{"formula": "monoclinic ordered BaIn0.5Ga1.5", "sg": "Cm", "xc": "DFT (r2SCAN)", "formation energy [eV atom⁻¹]": -0.6}
{"formula": "monoclinic Hf2P2O12Se", "sg": "Cc", "xc": "DFT (r2SCAN)", "formation energy [eV atom⁻¹]": -2.5}
{"formula": "Y3Fe2Al4", "sg": "P-1", "xc": "DFT (r2SCAN)", "formation energy [eV atom⁻¹]": -0.4}
{"formula": "Li2CuPdO4", "sg": "P2/m", "xc": "DFT (r2SCAN)", "formation energy [eV atom⁻¹]": -1.2}
{"formula": "Cs2PuO2Br4", "sg": "P21/c", "xc": "r2SCAN+U", "formation energy [eV atom⁻¹]": -2.1}
{"formula": "Cr4Ga", "sg": "I4/m", "xc": "DFT (r2SCAN)", "formation energy [eV atom⁻¹]": -0.1}
{"formula": "trigonal Mn2Li14Se9", "sg": "P-3", "xc": "DFT (r2SCAN)", "formation energy [eV atom⁻¹]": -1.3}
{"formula": "monoclinic ordered Cs0.5Rb0.5FeSe2", "sg": "C2", "xc": "r2SCAN+rVV10", "formation energy [eV atom⁻¹]": -0.9}
{"formula": "K3Cu2ZnF9", "sg": "P-3m1", "xc": "DFT (r2SCAN)", "formation energy [eV atom⁻¹]": -2.5}
{"formula": "monoclinic HgAg2IBr3", "sg": "Cm", "xc": "r2SCAN+rVV10", "formation energy [eV atom⁻¹]": -0.4}
{"formula": "Hf2Pt9Al", "sg": "P4/mmm", "xc": "DFT (r2SCAN)", "formation energy [eV atom⁻¹]": -1.0}
{"formula": "cubic AlPtNiTi", "sg": "F-43m", "xc": "DFT (r2SCAN)", "formation energy [eV atom⁻¹]": -0.8}
{"formula": "tetragonal Cu2LuLa3O8", "sg": "P4mm", "xc": "r2SCAN+U", "formation energy [eV atom⁻¹]": -2.9}
{"formula": "rhombohedral Pd5Fe", "sg": "R32", "xc": "DFT (r2SCAN)", "formation energy [eV atom⁻¹]": -0.1}
{"formula": "tetragonal ordered LaMg0.5Zn1.5In2", "sg": "P-4m2", "xc": "DFT (r2SCAN)", "formation energy [eV atom⁻¹]": -0.5}
{"formula": "tetragonal Al2PdIrSr", "sg": "P4/nmm", "xc": "DFT (r2SCAN)", "formation energy [eV atom⁻¹]": -0.8}